hybrid DFT (HSE06) gives interstitial Cu in amorphous ZnSnO3 (remark: this method failed its lab check; a learned potential made the glass) a standard deviation of the (+3/+2) trap level above E_V among sites of 0.18 eV and a standard deviation of the (+2/+1) trap level above E_V among sites of 0.23 eV.